Simulation summary

Calculations on RbAgHfSeS₂ (P2₁/m, monoclinic) with r2SCAN yield an elastic shear modulus of 19 GPa and a Young's modulus E of 48 GPa.
Calculations on Co2V2O7 (P21/c) with r2SCAN+U yield a maximum atomic magnetic moment μ_max of 2.59 Bohr magnetons, a saturation magnetization of 0.00 T and an energy advantage of parallel spin alignment over the best alternative arrangement of -3 meV per magnetic atom.
With r2SCAN, we obtain for Nd₃Y₃Mg₂₃ (R3m, rhombohedral) an elastic shear modulus of 22 GPa and a Young's modulus E of 55 GPa.
Calculations on Cs₂Cu₂SnSe₂S₂ (Ima2, orthorhombic) with r2SCAN+rVV10 yield a volume of 26.8 Å3/atom.
With HSE06, we obtain for francium oxide (Pnma, orthorhombic) a theoretical E_g (direct) of 1.88 eV and a theoretical energy gap including spin-orbit interaction of 1.79 eV.
Experimentally, ZnGeP2 (chalcopyrite, I-42d) has a band gap of 2.2 eV (0 K, direct). With HSE06, we obtain for zinc germanium phosphide (P4̄m2, tetragonal) a theoretical E_gap of 0.93 eV.
Calculations on Zn₁₀Sn₃O₁₃ (P3̄m1, trigonal) with r2SCAN yield a theoretical E_gap of 1.96 eV.
With r2SCAN, we obtain for the (10-12) surface of Mo2N (P63/mmc) a surface energy γ of 2.78 J/m².
Calculations on Ag₅Pd₂In₅(SO₄)₁₂ (P2/m, monoclinic) with HSE06 (remark: the magnetic order is undecided) yield a maximum atomic magnetic moment μ_max of 1.45 Bohr magnetons and a saturation magnetization of 0.00 T.
With r2SCAN, we obtain for Co2Ni13 (P-1) a formation energy from the elements of 0.00 eV atom⁻¹.
Calculations on Ba₂CuH₅ (Ama2, orthorhombic) with r2SCAN+rVV10 yield a volume of 16.1 Å3/atom.
Calculations on CsMg₆Ti₁₁Cd₃ZnB₃₀ (P3m1, trigonal) with r2SCAN yield a crystal density of 4.60 g/cm^3, an energy above the convex hull of competing phases of 64 meV per atom, an atomisation energy per atom of 5.56 eV atom⁻¹ and a DOS at the Fermi level of 0.16 per eV per atom.
With r2SCAN, we obtain for CsAlGeO₄ (P2₁, monoclinic) a volume of 17.3 Å3/atom.
With r2SCAN+rVV10, we obtain for MnSn₃O₈ (P2₁/c, monoclinic) a net spin moment of 0.00 μB per atom.
With HSE06, we obtain for InAl4As5 (P21) a theoretical E_g (direct) of 2.26 eV and a theoretical energy gap including spin-orbit interaction of 2.12 eV.
As measured, SrAg2SiS4 (tetragonal, I-42m) has a density of 4.379 g/cm³ (X-ray density). With r2SCAN+rVV10, we obtain for SrAg₂SiS₄ (I222, orthorhombic) a crystal density of 4.43 g/cm^3, an energy above the convex hull of competing phases of -14 meV per atom and an atomisation energy per atom of 4.20 eV atom⁻¹.
With r2SCAN, we obtain for Fe₃AlB₄ (Pmmm, orthorhombic) a net spin moment of 0.64 μB per atom.
Calculations on Hf₈Ti₂₄CuC₂₀S₁₆ (P3m1, trigonal) with r2SCAN yield a formation energy from the elements of -1.26 eV atom⁻¹.
Calculations on the (001) surface of scheelite-type thorium germanate (against: GaAs) with HSE06, as a correction to r2SCAN yield an ionization energy I from DFT-HSE06 of 8.15 eV and an EA (HSE06) of 2.02 eV.
With r2SCAN, we obtain for Y3Ge8 (Immm) a formation energy from the elements of -0.49 eV atom⁻¹.
With r2SCAN+rVV10, we obtain for Cs9Sc20S32 (P-3m1) a volume of 24.6 Å3/atom.
With r2SCAN, we obtain for CsBa₂TaNb₂O₁₀ (P4/mmm, tetragonal) a crystal density of 6.21 g/cm^3, an energy above the convex hull of competing phases of -7 meV per atom and an atomisation energy per atom of 6.47 eV atom⁻¹.
Calculations on 2H-MoTe2 (P63/mmc) with r2SCAN+rVV10 yield a vacuum level difference across the freestanding monolayer of 0.00 eV.
With PBEsol, we obtain for BaTi₃₀Mo₆N₃₉ (P3̄1m, trigonal) a volume of 10.0 Å3/atom.
With r2SCAN, we obtain for In₃VO₇ (R3m, rhombohedral) a net spin moment of 0.00 μB per atom.
Calculations on RbIr₄Al₃Sn (P4/nmm, tetragonal) with r2SCAN+rVV10 yield a net spin moment of 0.00 μB per atom.
With r2SCAN, we obtain for W₅Ge₃ (I4/mcm, tetragonal) a contribution of {001} to the surface area of the equilibrium crystal shape (ECS) of 0.0 %.
With the study of doping limits (r2SCAN, against HSE06's band edges), we obtain for Zn₂Mo₃O₈ (R3̄m, rhombohedral) a p-type doping limit above the VBM of 1.33 eV and an n-type pinning energy below the CBM of -0.25 eV.
Calculations on Ba₂GaSbO₆ (Fm3̄m, cubic) with r2SCAN yield a crystal density of 7.11 g/cm^3, an energy above the convex hull of competing phases of -8 meV per atom and an atomisation energy per atom of 5.04 eV atom⁻¹.
With r2SCAN+rVV10, we obtain for HgScInSnS6 (I41md) an elastic shear modulus of 21 GPa and a Young's modulus E of 57 GPa.
Calculations on Pb₂₆BeS₂₇ (R3m, rhombohedral) with r2SCAN yield a theoretical E_gap of 0.88 eV.
Calculations on GeAs₂O₇ (P1, triclinic) with r2SCAN+rVV10 yield a formation energy from the elements of -1.43 eV atom⁻¹.